Simulation summary

We ran PBEsol on substitutional Fe on the Si site in monoclinic Cu₂SiS₃ (1 in 6) and found that its substitution energy is 0.9 eV.
We ran HSE06 on substitutional Pb on the Ge site in perovskite ZnGeO₃ (Pnma) (1 in 8) and found that its substitution energy is 3.7 eV.